DFT results

At the PBE0@PBE level, Ba₂SnPbO₆(100) (I4/m, No. 87) (8.9-Å-thick slab) (remark: doubtful: differences from other cells or methods may come from unequal k-meshes, smearings or other settings) shows a theoretical smallest direct gap of 2.481 eV.
According to WC, a substitutional niobium impurity at the titanium site in a sheet of ZrTiSe₄ (x_Nb = 25%) (remark: doubtful: the average over energy may be far from the value at the Fermi level itself, and can even change the other way) has a density of states within about 0.4 eV of the Fermi level of 0.289 states/eV per atom.
At the PET-OMAD-S (machine-learned potential) level, Li₄Ca₄SbPAs₂ (Fmm2, No. 42) shows an elastic Debye temperature of 345.5 K.
At the optB88-vdW level, Sc substituting for Ti in HfTiN2 (P4/mmm) (1 in 8) shows a density of states within about 0.4 eV of the Fermi level of 0.378 states/eV per atom.